Simulation summary

We ran PBE on Hf4PtSi3 [Pm] (+4.5% biaxial strain in the (001) plane) and found that its longest Hf bond length in the first coordination shell is 3.023 Å and its strain perpendicular to the (001) plane is -4.504 %. We ran r2SCAN+D3(BJ) on monoclinic Hf2TiS3Se3 [Cm, #8] (+1.5% (001) biaxial strain) and found that its longest Hf bond length in the first coordination shell is 2.664 Å and its strain perpendicular to the (001) plane is -0.721 %. When monoclinic Hf5ZrCN5 [Cm, #8] (ε_[001] = -1.6%, uniaxial) is calculated with r2SCAN, the longest Hf bond length in the first coordination shell is 2.318 Å and the avg. transverse strain ε_T is 0.413 %. When HfZr3O8 [Amm2] is calculated with PBE, the longest Hf bond length in the first coordination shell is 2.074 Å. We ran PBEsol on monoclinic ordered Zr0.5Hf0.5O2 [P2_1/c, #14] (ε_[001] = -0.75%, uniaxial) and found that its longest Hf bond length in the first coordination shell is 2.085 Å and its avg. transverse strain ε_T is 0.282 %. We ran PBE+D3(BJ) on alpha-hafnium nitride bromide (external pressure of 4 GPa) and found that its longest Hf bond length in the first coordination shell is 2.119 Å and its ΔV/V is -8.417 %. We ran PBEsol on orthorhombic ordered Hf0.75Zr0.25 [Pmm2, #25] (external pressure of 1 GPa) and found that its longest Hf bond length in the first coordination shell is 3.167 Å and its ΔV/V is -0.885 %. We ran PBE on monoclinic ordered Hf1.5Zr0.5TaN3 [C2, #5] (ε_[001] = +2.4%, uniaxial) and found that its longest Hf bond length in the first coordination shell is 2.321 Å and its avg. transverse strain ε_T is -0.661 %.